crystal  symmetry  case  functional  average volume per atom [Å³ per atom]
Ba2H6Zn  P-3m1  biaxial ε∥ = -1.2%, (0001) plane  PBEsol  12.5
Ba2HfSe4  I4/mmm  -  OFR2  30.2
Mg4AgAl  I422  -  SCAN  20.3
Br4Cs2I2Te  I4/mmm  -  MACE-MPA-0 (machine-learned potential)  43.5
InTiZnZr  P4mm  -  r²SCAN-L  18.7
CNTi2  Pmmn  -  PET-MAD-S 1.6 (machine-learned potential)  9.9
CaF4Hg  P4/mmm  1/1 superlattice  PBEsol  13.8
Bi2CaF10Sr  C2  -  PBEsol  13.9